Calculated properties

Compound & Space group & System & Method & Remark & Maximum zone-center phonon frequency (no LO-TO splitting) [1/cm] \\
\hline
InLiCl$_{4}$ & R$\bar{3}$m & pressure: 4 GPa & GGA-PBEsol & without LO-TO splitting & 358 \\